Calculated properties

formula & symmetry & theory & remark & formation energy [eV per atom] & experiment \\
\hline
Nb2GaC & R3m & LAK & doubtful: it includes the strain energy of another functional's geometry & -0.60 & - \\
Ca2La4PdPt5 & I4/mmm & PBEsol & - & -0.91 & - \\
SnSe2 & Fd-3m & rVV10 & - & -0.29 & SnSe2 (P-3m1): formation enthalpy -124.7 kJ/mol (298 K) \\
BaNbNiAs2 & I-4m2 & r²SCAN-L & doubtful: it includes the strain energy of another functional's geometry & -0.79 & - \\